Simulation summary

| Formula | Space group | Functional | Remark | Energy of mixing from SrHfV2O8 and SrHfNb2O8 in the C2/m structure [meV/atom] |
|---|---|---|---|---|
| VNbHfSrO₈ | Cm | AM05 | doubtful: it includes the strain energy of another functional's geometry | 4.930 |